First-principles data

We ran DFT-r2SCAN on Ni3Cu2Al (P4mm) and found that its spin polarization of the current (negative for minority spin) is 0.00 %, its ħω_p (minimum over directions) is 2.28 eV, its ħω_p (largest principal component) is 3.97 eV, its ρλ is 15.8 10⁻¹⁶ Ω m², its best-axis resistivity scaling figure of merit ρ_0 × λ is 12.3 10⁻¹⁶ Ω m² and its ρλ figure of merit along the least favorable axis is 35.8 10⁻¹⁶ Ω m².

We ran DFT-r2SCAN on the (101) surface of Zn3Mo2O9 (P21/m) and found that its surface energy γ is 0.44 J m-2.

We ran an optimally tuned hybrid (PBE-based) on 2H-MoS2 (P63/mmc) and found that its tuned short-range Hartree–Fock exchange fraction is 6.9 % and its Wannier function spread (tuning orbital) is 4.16 Å².

When MnCuAl2 (P4/mmm, no. 123) is calculated with DFT-r2SCAN, the cell volume per atom is 13.3 Å^3/atom.

When a (100) slab of ordered In0.25Ga0.75As (P-43m, no. 215) is calculated with the study of adsorption in HSE06+D4 (starting from r2SCAN's structures), the HSE06-D4 adsorption energy of CO is -0.26 eV.

When a (100) slab of SrZr5O11 (P2_1/c, no. 14) is calculated with DFT-r2SCAN, the surface energy γ is 1.06 J m-2.

We ran the study of doping limits (r2SCAN+rVV10, against HSE06's band edges) on CdGe2O5 (P-1) and found that its n-type doping limit below the conduction band minimum is -0.67 eV, its E_F − E_V at the p-type doping limit is 1.20 eV and its lower of the two doping limits, each measured into the gap from its band edge is -0.67 eV.

When sulvanite-type copper niobium sulfide is calculated with B3LYP, the total magnetic moment per atom is 0.00 μB/atom.

When Sr8V6O19 (Pmmm, no. 47) is calculated with DFT-r2SCAN, the crystal density is 5.29 g/cm3, the energy relative to competing phases is 5 meV per atom, the cohesive energy per atom is 5.92 eV/atom and the Fermi-level density of states is 0.22 per eV per atom.

When KAlTe2 (I4/mcm, no. 140) is calculated with DFT-HSE06, the calculated bandgap is 2.43 eV.

We ran DFT-r2SCAN on a (131) slab of Hf6C5 (C2/m, no. 12) and found that its work function φ is 3.54 eV.

When BaAs2S4 (P2_1/c, no. 14) is calculated with r2SCAN+rVV10, the bulk modulus B_0 is 30 GPa.

We ran DFT-r2SCAN on a neutral vacancy on the Nb sublattice in Nb8Ga (Fmmm, no. 69) (Nb-rich) and found that its formation energy is 1.51 eV.

When Ti7Rh (Im-3m, no. 229) is calculated with DFT-r2SCAN, the modulus of rigidity (G) is 41 GPa and the Young's modulus is 111 GPa.

We ran an optimally tuned hybrid on grossular (Ca3Al2Si3O12) and found that its calculated bandgap is 8.76 eV.

When a (001) slab of CaLaIr4Ga4 (P4/mmm, no. 123) is calculated with DFT-r2SCAN, the work function φ is 2.66 eV.

When zinc pyroarsenate (Zn2As2O7) (C2/c, no. 15) is calculated with r2SCAN+rVV10, the bulk modulus B_0 is 79 GPa.

When potassium tetrathioarsenate (K3AsS4) (I-43m, no. 217) (no spin) is calculated with HSEsol, the E_form is -0.96 eV/atom.

We ran r2SCAN+rVV10 on a (101) slab of BaHo2Te4 (Pnma, no. 62) and found that its surface energy γ is 0.72 J m-2.

We ran DFT-r2SCAN on TiVGeC (P-3m1) and found that its bulk modulus B_0 is 183 GPa.

When CrMoO4 (Cmmm, no. 65) is calculated with DFT-r2SCAN, the crystal density is 5.65 g/cm3, the energy relative to competing phases is 17 meV per atom and the cohesive energy per atom is 5.66 eV/atom.

We ran HSE06, as a correction to r2SCAN on a (001) slab of zinc orthogermanate (Zn2GeO4) (P4_122, no. 91) (against: GaN) and found that its ionization energy (HSE06) is 7.28 eV and its electron affinity χ calculated with HSE06 is 3.55 eV.

We ran DFT-r2SCAN on interstitial Li in Gd2TiO5 (Pnma) and found that its relaxation volume of one Li interstitial is 4.8 Å^3 and its net cell magnetic moment change ΔM for one added Li atom is 0.25 μ_B.

We ran rev-vdW-DF2 on Bi8Se3 (R-3m, no. 166) and found that its calculated bandgap is 0.00 eV.

When ScGeSe3 (R-3, no. 148) is calculated with r2SCAN+rVV10, the bulk modulus B_0 is 32 GPa.

When rock-salt LaN (Fm-3m) is calculated with DFT-r2SCAN, the E_form is -1.52 eV/atom. When it is measured, the formation enthalpy is -301.7 kJ/mol (298 K).

When MnHf7O16 (P1, no. 1) is calculated with r2SCAN0, the calculated bandgap is 4.31 eV.

We ran DFT-r2SCAN on Ba2YAgO4 (P4/mmm, no. 123) and found that its total magnetic moment per atom is 0.00 μB/atom.

When Gd2O2(CO3) (Cmcm) is calculated with r2SCAN+U ΔSCF, scaled to measurement, the predicted lowest Ce³⁺ 4f → 5d excitation energy is 3.16 eV.

We ran DFT-r2SCAN on AgSn2P (R-3m) and found that its modulus of rigidity (G) is 33 GPa and its Young's modulus is 84 GPa.

We ran DFT-r2SCAN on witherite (BaCO3) (Pnma) and found that its E_form is -2.45 eV/atom. In experiments on it, the formation enthalpy is -1218.8 kJ/mol (witherite, 298.15 K).

When Tm2TiO5 (Cmcm) is calculated with DFT-HSE06 (remark: 4f levels left out), the calculated bandgap is 4.91 eV.